DFT (r2SCAN) run on IrSc2 (space group Fd-3m) finished: calculated Eg = 0.00 eV
r2SCAN+rVV10 run on C19H31ClN2O (space group P1) finished: n-type DOS effective mass = 9.5 m0, effective density of states in the conduction band at room temperature = 7.4e+20 cm⁻³, energy offset of the second conduction band from the first = 0.11 eV, effective mass of a hole (m*h) = 24 m0, hole density-of-states effective mass = 11 m0, effective density of states in the valence band at room temperature = 8.9e+20 cm⁻³
r2SCAN+U+rVV10 run on CuAsBrCl6 (space group P1) finished: magnetic moment = 0.00 μ_B/atom
r2SCAN+rVV10 run on Nb6LiCl19 (space group Pmma) finished: calculated Eg = 0.95 eV